{"formula": "O2 on a Ru(0001)-supported Rh monolayer precovered with 1/4 ML of oxygen", "xc": "BEEF-vdW (VASP, free layers: 2, layers: 4)", "O2 dissociation barrier [eV]": 0.00, "dissociative ΔE_ads of O2 [eV]": -1.91, "work function prior to adsorption of O2 [eV]": 5.86}
{"formula": "O2 on Os(0001), with oxygen at 3/8 ML, away from the pair", "xc": "the mean of r²SCAN and BEEF-vdW", "O2 dissociation barrier [eV]": 0.00, "dissociative ΔE_ads of O2 [eV]": -3.76, "work function prior to adsorption of O2 [eV]": 5.70}
{"formula": "O2 on an Au(111)-supported Pd monolayer precovered with 1/4 ML of oxygen", "xc": "BEEF-vdW (Quantum ESPRESSO)", "O2 dissociation barrier [eV]": 0.78, "dissociative ΔE_ads of O2 [eV]": -1.33, "work function prior to adsorption of O2 [eV]": 5.88}
{"formula": "O2 on a Pt(111)-supported Ru monolayer precovered with 1/2 ML of oxygen", "xc": "the mean of r²SCAN and BEEF-vdW", "O2 dissociation barrier [eV]": 0.00, "dissociative ΔE_ads of O2 [eV]": -4.34, "work function prior to adsorption of O2 [eV]": 5.98}
{"formula": "O2 on Rh(111) with 3/8 ML of preadsorbed O next to the pair", "xc": "r²SCAN (our DFT code, free layers: 2, k points: 12, layers: 4)", "O2 dissociation barrier [eV]": 0.20, "dissociative ΔE_ads of O2 [eV]": -2.38, "work function prior to adsorption of O2 [eV]": 6.04}
{"formula": "O2 on Nb(110) precovered with 1/2 ML O", "xc": "the mean of r²SCAN and BEEF-vdW", "O2 dissociation barrier [eV]": 0.00, "dissociative ΔE_ads of O2 [eV]": -8.25, "work function prior to adsorption of O2 [eV]": 5.01}
{"formula": "O2 on a Re(0001)-supported Ru monolayer precovered with 3/4 ML of oxygen", "xc": "the mean of r²SCAN and BEEF-vdW", "O2 dissociation barrier [eV]": 0.26, "dissociative ΔE_ads of O2 [eV]": -3.39, "work function prior to adsorption of O2 [eV]": 6.37}
{"formula": "O2 on Ni(111), with oxygen at 1/2 ML", "xc": "BEEF-vdW (VASP, free layers: 2, k points: 12, layers: 4)", "O2 dissociation barrier [eV]": 1.28, "dissociative ΔE_ads of O2 [eV]": -0.27, "work function prior to adsorption of O2 [eV]": 6.77}
{"formula": "O2 on Ti(0001), with oxygen at 3/4 ML", "xc": "BEEF-vdW (VASP, free layers: 2, k points: 12, layers: 4)", "O2 dissociation barrier [eV]": 0.00, "dissociative ΔE_ads of O2 [eV]": -9.17, "work function prior to adsorption of O2 [eV]": 5.04}
{"formula": "O2 on the (111) face of platinum with 3/8 of a monolayer of O adatoms at sites away from the pair", "xc": "r²SCAN (VASP)", "O2 dissociation barrier [eV]": 0.54, "dissociative ΔE_ads of O2 [eV]": -0.66, "work function prior to adsorption of O2 [eV]": 6.00}
{"formula": "O2 on Mo(110), with oxygen at 3/8 ML, beside the pair", "xc": "BEEF-vdW (Quantum ESPRESSO, free layers: 2, k points: 12, layers: 4)", "O2 dissociation barrier [eV]": 0.00, "dissociative ΔE_ads of O2 [eV]": -7.01, "work function prior to adsorption of O2 [eV]": 5.20}
{"formula": "O2 on a monolayer of Pt on Ir(111), with oxygen at 3/8 ML, beside the pair", "xc": "BEEF-vdW (VASP)", "O2 dissociation barrier [eV]": 0.79, "dissociative ΔE_ads of O2 [eV]": 0.74, "work function prior to adsorption of O2 [eV]": 6.45}
{"formula": "O2 on monolayer cobalt supported on nickel (111) at an oxygen coverage of 3/8 monolayer (oxygen placed away from the pair)", "xc": "the mean of r²SCAN and BEEF-vdW", "O2 dissociation barrier [eV]": 0.00, "dissociative ΔE_ads of O2 [eV]": -2.39, "work function prior to adsorption of O2 [eV]": 6.35}
{"formula": "O2 on the bare Co(0001) surface", "xc": "BEEF-vdW (VASP, free layers: 2, k points: 12, layers: 4)", "O2 dissociation barrier [eV]": 0.00, "dissociative ΔE_ads of O2 [eV]": -4.53, "work function prior to adsorption of O2 [eV]": 5.07}